Calculated properties

Ir(CH2CHCH2)3 on the (111) surface of iridium precovered with 7.4 oxygen atoms per nm², 1.61 nm² surface supercell
functional: RPBE//rev-vdW-DF2
remark: the same calculation in rev-vdW-DF2 missed its lab check on clean surfaces
adsorption energy, with more negative values meaning stronger binding: 0.27 eV

H2O2 on the unhydroxylated clean wz-ZnO(10-10) surface, adsorbed without dissociation, 0.75/nm²
functional: rev-vdW-DF2//r2SCAN+rVV10
E_ad (negative values indicate attraction to the surface): -1.44 eV

AlH(CH3)2 adsorbed on Al/Ni-terminated NiAl(110) precovered with 2.4 (Cp) per nm², 1.64 nm² cell
functional: r2SCAN+rVV10//rev-vdW-DF2
remark: the same calculation in rev-vdW-DF2 missed its lab check on clean surfaces; the layer rearranges into a higher form than its reference, and a lower one may exist; the search may have missed a lower arrangement of the layer
adsorption energy, with more negative values meaning stronger binding: -2.05 eV

(CH3)2NNH2 adsorbed on Mo(110) precovered with 1.1 PhMe per nm², 1.75 nm² cell
functional: optB88-vdW//rev-vdW-DF2
remark: the same calculation in rev-vdW-DF2 missed its lab check on clean surfaces
adsorption energy, with more negative values meaning stronger binding: -1.57 eV

Ru(Me-amd)2(CO)2 adsorbed on Ru(0001) precovered with 1.9 Me-amd per nm², 1.59 nm² cell, Me-amd: N,N'-dimethylacetamidinate
functional: rev-vdW-DF2
remark: this method missed its lab check on clean surfaces
adsorption energy, with more negative values meaning stronger binding: -3.44 eV
E_ads − E_ads(clean surface), positive if weaker: 1.28 eV

aniline adsorbed on fluorinated MgO(111), with 13.1 bridging F per nm², adsorbed without dissociation, 1.09/nm²
functional: ωB97M-V//r2SCAN+rVV10
remark: not checked against measurements
E_ad (negative values indicate attraction to the surface): -0.52 eV

Co(CO)4 adsorbed on Al/Co-terminated CoAl(110) precovered with 2.2 CH3CH(CH2)CH3 per nm², 0.91 nm² cell
functional: optB88-vdW//rev-vdW-DF2
remark: the same calculation in rev-vdW-DF2 missed its lab check on clean surfaces; it may split as it lands
adsorption energy, with more negative values meaning stronger binding: -4.13 eV

β-Si3N4(0001) with 6.0 Cl and 6.0 NH per nm² and adsorbed BCl3, adsorbed without dissociation, 0.67/nm²
functional: RPBE-D3//r2SCAN+rVV10
remark: not checked against measurements
E_ad (negative values indicate attraction to the surface): -0.25 eV

atomic I adsorbed on Rh(111) precovered with 9.9 F per nm², 1.01 nm² cell
functional: rev-vdW-DF2
remark: this method missed its lab check on clean surfaces
adsorption energy, with more negative values meaning stronger binding: -2.95 eV
E_ads − E_ads(clean surface), positive if weaker: 0.44 eV

Ni(CH2CHCH2)2 adsorbed on Ni/Si-terminated NiSi(111) precovered with 5.2 I per nm², 1.16 nm² cell
functional: RPBE//rev-vdW-DF2
remark: the same calculation in rev-vdW-DF2 missed its lab check on clean surfaces; the layer rearranges into a higher form than its reference, and a lower one may exist
adsorption energy, with more negative values meaning stronger binding: 1.81 eV
E_ads − E_ads(clean surface), positive if weaker: 3.59 eV

Si2Cl6 on chlorinated rutile TiO2(110) (2.6 terminal Cl and 2.6 bridging Cl per nm²), adsorbed without dissociation, 0.87/nm²
functional: ωB97M-V//r2SCAN+rVV10
remark: not checked against measurements; depends on the slab's thickness
E_ad (negative values indicate attraction to the surface): -0.77 eV

SiH4 adsorbed on Si-terminated NbSi2(10-12) precovered with 5.2 I per nm², 1.53 nm² cell
functional: optB88-vdW//rev-vdW-DF2
remark: the same calculation in rev-vdW-DF2 missed its lab check on clean surfaces; the layer rearranges into a higher form than its reference, and a lower one may exist
adsorption energy, with more negative values meaning stronger binding: -0.28 eV

SiMe3(NMe2) adsorbed on hydroxylated monoclinic ZrO2(001), with 7.5 bridging OH per nm², adsorbed without dissociation, 0.93/nm²
functional: r2SCAN+rVV10
remark: not checked against measurements
E_ad (negative values indicate attraction to the surface): -0.95 eV

SiH3N(CH3)2 adsorbed on Si-terminated MnP-type RhSi(011) (axes b < a < c) precovered with 10.1 F per nm², 1.58 nm² cell
functional: RPBE//rev-vdW-DF2
remark: the same calculation in rev-vdW-DF2 missed its lab check on clean surfaces; the surface itself rearranges; the layer rearranges into a lower form than its reference; it may split as it lands; the layer has a lower arrangement that the search missed; may include a further rebuilding of the surface
adsorption energy, with more negative values meaning stronger binding: 0.01 eV

HfCp(NMe2)3 adsorbed on amorphous HfO2 with 6.7 F per nm², coverage 0.84 per nm², intact
functional: ωB97M-V//r2SCAN+rVV10
remark: not checked against measurements; one small patch, and a learned potential made the glass; the surface is metastable, as it has a lower form
E_ad (negative values indicate attraction to the surface): -2.56 eV

SiH4 adsorbed on Si-terminated IrSi(011) (axes b < a < c) precovered with 4.4 PF3 per nm², 1.57 nm² surface supercell
functional: optB88-vdW//rev-vdW-DF2
remark: the same calculation in rev-vdW-DF2 missed its lab check on clean surfaces
adsorption energy, with more negative values meaning stronger binding: -0.34 eV